First-principles data

According to r2SCAN+rVV10, inverse perovskite Ca3OSn (110) has a surface energy per unit area of 1.08 J/m2.

At the r2SCAN+rVV10 level, the (10-11) surface of WC-type NbN (P-6m2) shows a surface energy per unit area of 3.39 J/m2.

At the r2SCAN, against HSE06's band edges level, a copper interstitial defect in langasite-type Ga5HfLa3O14 shows a donor level below the CBM of 1.16 eV, a deepest defect transition level, from the nearer of the VBM and CBM of 2.08 eV and an acceptor transition level relative to the valence band maximum of 4.42 eV.

At the r2SCAN+rVV10 level, an oxygen interstitial defect in tetragonal Tb5Te4Tl (I4/m) (remark: 4f moments left out) shows a binding energy of a single interstitial O atom of 4.18 eV, a volume occupied by a single inserted O atom of 13.1 Å^3 and a difference in total cell magnetic moment (with minus without one interstitial O atom) of 0.00 μB.

According to r²SCAN, hexagonal InSc2Te (P63/mmc) has a net spin moment of 0.00 μB per atom.

At the r²SCAN level, A15 AuZr3 (100) (Pm-3n) shows a surface energy per unit area of 1.87 J/m2.

At the the study of a defect (r2SCAN+rVV10, against HSE06's band edges) level, a carbon interstitial defect in trigonal hafnium diselenide (HfSe2) (P-3m1) shows an E_f(defect) at EF = (EV + EC)/2 for the most favorable chemical potentials of 3.65 eV and a ΔEf of the interstitial (EF at mid-gap, μ of the pure element) of 3.65 eV.

According to the study of doping limits (r2SCAN+rVV10, against HSE06's band edges), monoclinic CuInMg2Se4 (Cm) has an n-type doping limit (E_CBM − EF) of -0.21 eV and a lowest Fermi level attainable by p-type doping, referenced to the VBM of 0.30 eV.

According to r2SCAN, against HSE06's band edges, a nickel interstitial defect in wurtzite zinc sulfide (P63mc) has a donor level below the CBM of 1.80 eV and a deepest defect transition level, from the nearer of the VBM and CBM of 1.64 eV.

According to r2SCAN+rVV10, K2Zn3SiAs4 (C222) has an E_f of -0.44 eV per atom.

According to r2SCAN+rVV10, cubic S3TeZn4 (P-43m) has a Wulff shape elongation of 1, a flatness of the Wulff construction of 1, a fraction of the Wulff shape covered by the predominant {hkl} family of 99 %, a weighted surface energy of the Wulff shape of 0.53 J/m2, a formation energy at a particle size of 5 nm of -0.716 eV per atom and a particle sphericity from the Wulff construction of 0.907.

According to r²SCAN, orthorhombic CaNi2O4 (Cmcm) has a crystallographic density Dx of 5.35 g/cm3, a ΔE vs. competing phases of 48 meV/atom, a cohesion energy of 4.93 eV per atom and a D(EF) of 0.18 per eV per atom.